First-principles data

| Compound | System | Method | Remark | Result |
|---|---|---|---|---|
| O at the Σ3 (112)[1-10] symmetric tilt grain boundary in fcc Cu | one solute atom per 0.63 nm² | DFT (PBEsol) | only its sign in r2SCAN was checked against measurements | change in Griffith work of interfacial separation per solute atom (Rice-Wang, negative if embrittling), solute at the energetically preferred site on either fracture surface -1.41 eV |
| Mo Σ7 (321)[1̄11] symmetric tilt GB (bcc) containing B | one solute atom per 0.93 nm² | DFT (r2SCAN) | only its sign was checked against measurements | change in Griffith work of interfacial separation per solute atom (Rice-Wang, negative if embrittling), solute at the energetically preferred site on either fracture surface 0.60 eV; change in work of separation per unit area (solute at its most stable site on either fracture surface) 0.10 J/m2 |
| Sc at the Σ7 (21-30)[0001] symmetric tilt grain boundary in hcp Ru | one solute atom per 0.61 nm² | RPBE | only its sign in r2SCAN was checked against measurements; the host has moments that may be an artifact | change in Griffith work of interfacial separation per solute atom (Rice-Wang, negative if embrittling), solute at the energetically preferred site on either fracture surface -0.17 eV |
| Ti substituting for Al at the Σ5 (310)[001] symmetric tilt grain boundary in CsCl-type NiAl | one solute atom per 0.78 nm² | DFT (r2SCAN) | not checked against measurements; the host has moments that may be an artifact | change in Griffith work of interfacial separation per solute atom (Rice-Wang, negative if embrittling), solute at the energetically preferred site on either fracture surface 0.10 eV; change in work of separation per unit area (solute at its most stable site on either fracture surface) 0.02 J/m2; fracture-surface segregation energy, lowest over the sites of both surfaces, relative to substitutional solute in bulk NiAl (negative = attractive) -0.19 eV |